{"compound": "Cs₂B₁₂I₁₂", "space_group": "R3̄", "method": "diffusion Monte Carlo on cohesion (with LDA's fixed nodes, against r2SCAN)", "correction by diffusion Monte Carlo to the cohesive energy [eV per atom]": -0.04}
{"compound": "α-Sb₂O₃", "method": "diffusion Monte Carlo on cohesion (with LDA's fixed nodes, against r2SCAN)", "correction by diffusion Monte Carlo to the cohesive energy [eV per atom]": 0.00}
{"compound": "CaSr₃O₄", "space_group": "Pm3̄m", "method": "diffusion Monte Carlo on cohesion (with LDA's fixed nodes, against r2SCAN)", "correction by diffusion Monte Carlo to the cohesive energy [eV per atom]": -0.15}
{"compound": "ZrNF", "space_group": "P21/c", "method": "diffusion Monte Carlo on cohesion (with LDA's fixed nodes, against r2SCAN)", "correction by diffusion Monte Carlo to the cohesive energy [eV per atom]": 0.08}
{"compound": "SrNaAsS₄", "space_group": "Ama2", "method": "diffusion Monte Carlo on cohesion (with LDA's fixed nodes, against r2SCAN+rVV10)", "correction by diffusion Monte Carlo to the cohesive energy [eV per atom]": -0.12}
{"compound": "MgBe2Se3", "space_group": "Cc", "method": "diffusion Monte Carlo on cohesion (with LDA's fixed nodes, against r2SCAN)", "correction by diffusion Monte Carlo to the cohesive energy [eV per atom]": -0.10}
{"compound": "RbMgBO3", "space_group": "P213", "method": "diffusion Monte Carlo on cohesion (with LDA's fixed nodes, against r2SCAN)", "correction by diffusion Monte Carlo to the cohesive energy [eV per atom]": -0.03}
{"compound": "TeBr", "space_group": "C2/m", "method": "diffusion Monte Carlo on cohesion (with LDA's fixed nodes, against r2SCAN+rVV10)", "correction by diffusion Monte Carlo to the cohesive energy [eV per atom]": -0.18}
{"compound": "MgSb₂P₂O₁₀H₂", "space_group": "P1", "method": "diffusion Monte Carlo on cohesion (with LDA's fixed nodes, against r2SCAN)", "correction by diffusion Monte Carlo to the cohesive energy [eV per atom]": -0.03}
{"compound": "Ba2TeCl2", "space_group": "Pnma", "method": "diffusion Monte Carlo on cohesion (with LDA's fixed nodes, against r2SCAN)", "correction by diffusion Monte Carlo to the cohesive energy [eV per atom]": -0.02}
{"compound": "CaSeO₄", "space_group": "Pnma", "method": "diffusion Monte Carlo on cohesion (with LDA's fixed nodes, against r2SCAN)", "correction by diffusion Monte Carlo to the cohesive energy [eV per atom]": -0.09}